DFT results

When SiO2 of zeolite framework type ATO at a temperature of 340 K and a pressure of 8 bar (CF4 diluted to 10% in N2, regeneration pressure 0.02 bar) is calculated with PBE-D4, the working capacity ΔN is 0.521 mmol/g.